First-principles data

amorphous InGaZnO4 (cooled at 270 K/ps), O atom (bonded to 1 Ga and 2 Zn; to 2 Ga and 2 Zn without the defect; 3.25 Å from the defect) at an O vacancy (charge 0; the missing O was bonded to 1 In, 1 Ga and 1 Zn; nearest metals Zn at 1.3 Å, Ga at 2.0 Å, In at 2.4 Å, Ga at 3.2 Å and Ga at 3.5 Å)
functional: r²SCAN
remark: not checked against measurements; a learned potential made the glass; with the core hole its sign may differ
O 1s binding energy shift in the initial-state approximation, relative to the O mean in the pristine film: -0.22 eV
O 1s binding energy shift in the initial-state approximation, relative to the same atom without the defect: -0.16 eV